Within r2SCAN+rVV10, Sn4Hg2S3Te3 (space group Pm) (at 1 GPa) is found to have a harmonic mean of the directional hole effective masses of 0.368 mₑ.
Within HLE17, NaF5 (space group I41/amd) (remark: doubtful) is found to have a harmonic mean of the directional hole effective masses of 0.635 mₑ.
Within SG4, KLiZn3O4 (space group Cm) (under biaxial strain of +1.5% in the (001) plane, other dimensions fixed) is found to have a harmonic mean of the directional hole effective masses of 1.064 mₑ.
C13H10N4S5 (space group C2) was studied in r2SCAN+D3(BJ)-ATM, where its harmonic mean of the directional hole effective masses equals 3.782 mₑ.
Within vdW-DF3-opt1, La2PbI2 (space group R-3m) (under biaxial strain of +1% in the (001) plane, other dimensions fixed) is found to have a harmonic mean of the directional hole effective masses of 0.604 mₑ, a strain energy of 1.495 meV/atom and a half-trace of the in-plane stress tensor (compression negative) of 0.629 GPa.
Within rMS-RPBEl, Li3PSe4 (space group Pmn21) (-2.4% biaxial strain in the (010) plane, other dimensions held) (remark: doubtful) is found to have a harmonic mean of the directional hole effective masses of 1.303 mₑ.
ZrSn2S6 (space group P-31m) was studied in WC, where its harmonic mean of the directional hole effective masses equals 0.720 mₑ.
Within r²SCAN, Mg2Zn4SSe5 (space group Cm) is found to have a harmonic mean of the directional hole effective masses of 0.413 mₑ.
CdZn5Se4Te2 (space group P31m) was studied in GLLB-SC, where its harmonic mean of the directional hole effective masses equals 0.279 mₑ.
Ga4Al3Sb2As5 (space group Imm2) was studied in PBEsol, where its harmonic mean of the directional hole effective masses equals 0.104 mₑ.
Mg2Pb5S5Se2 (space group Cm) (uniaxial strain ∥ [010]: -2%) was studied in PBEsol (remark: doubtful: the gap is so narrow that the bands may be inverted), where its harmonic mean of the directional hole effective masses equals 0.270 mₑ.
Mg2In2O5 (space group P63/mmc) was studied in TASK (remark: doubtful), where its harmonic mean of the directional hole effective masses equals 3.910 mₑ.